Computed values

| Formula | Symmetry | Method | Remark | Result |
|---|---|---|---|---|
| L12 InPt$_3$ | - | the RPA on formation and cohesion (on PBEsol's orbitals) | from fcc In | formation energy in the random phase approximation -0.43 eV/atom |
| RbP$_2$N$_3$S | C2/m | r2SCAN+rVV10 | - | shear modulus 20 GPa; Young's modulus E 51 GPa |